Simulation summary

Q: What does DD-RSH-CAM give for C substituting for O in Cs2O2 [Immm, no. 71] (remark: further charges may be stable)?
A: The transition level (2+/0) above Ev is 0.36 eV and the transition level (2+/0) below Ec is 4.95 eV.

Task: estimate the r2SCAN result for the (0001) surface of Zr5AlPb3 [P63/mcm] (ending in half a plane of Zr2Al over Zr3Pb3).
Answer: work function φ 3.57 eV

Q: What does r²SCAN+U give for the (011) surface of SrMn3(PO4)3 [Imma] (ending in half a plane of MnO4 over 2 Mn)?
A: The shift of the outer Mn atoms toward the vacuum, relative to the slab midplane is -0.40 Å.

Task: estimate the r2SCAN result for Ag migration by the interstitial mechanism in ZnSe (zinc-blende, charge +1) (remark: this method missed its lab check).
Answer: migration energy for three-dimensional diffusion 0.32 eV

Task: estimate the HSE06 result for the (11-20) facet of In2TeO6 [P321, no. 150] (outermost layer In, subsurface 4 O, from the bulk band edges).
Answer: IP 7.72 eV

Q: What does HSE06 give for the (001) facet of La5Si3N9 [Cmce, no. 64] (outermost layer a half layer of La2N4, subsurface Si, from the bulk band edges)?
A: The E_vac − E_CBM is 1.59 eV.

Task: estimate the r2SCAN result for the (101) surface of Ca2Al(SO4)2ClF2·4H2O [I4/m] (ending in half a plane of Cl over H).
Answer: ESS − EV (filled surface states) 0.59 eV, unoccupied surface-state depth (Ec − Ess) 0.11 eV and direction-averaged surface stress (tensile positive) 0.6 N/m

Task: estimate the r²SCAN with HSE06 band edges result for a S-site vacancy in Cd2ZnS3 [Imm2, no. 44] (2b position, fractional coordinates 0, 0.5, 0.72, optimal growth conditions for forming the defect) (remark: further charges may be stable).
Answer: defect formation energy of the +2 charge state for EF at the valence band edge -1.17 eV, defect formation energy of the +1 charge state for EF at the valence band edge 0.63 eV and defect formation energy of the 0 charge state for EF at the valence band edge 1.70 eV

Q: What does r²SCAN with HSE06 band edges give for Mg substituting for Ga in Cu2GaAlSe2S2 [C2, no. 5] (at the defect's most favorable μ limit)?
A: The defect formation energy of the 0 charge state for EF at the valence band edge is 0.94 eV and the defect formation energy of the -1 charge state for EF at the valence band edge is 1.03 eV.

Task: estimate the r2SCAN result for the (10-11) facet of YNiCu4 [P-6m2, no. 187] (outermost layer a half layer of Cu, subsurface YCu2 and, on the other side, outermost layer a half layer of Cu, subsurface Cu and Ni).
Answer: γ_avg 1.72 J/m² and tensile surface stress averaged over both faces and all in-plane directions 1.4 N/m

Q: What does HSE06 give for the (0001) facet of Ti2FeNiSb2 [R3m, no. 160] (outermost layer Sb, subsurface Ni, from the bulk band edges)?
A: The IP is 5.42 eV.

Q: What does r²SCAN+rVV10 give for the (001) facet of Cu2ZnGaTe4 [I-42m, no. 121] (outermost layer a half layer of Cu, subsurface 2 Te)?
A: The work function φ is 5.32 eV.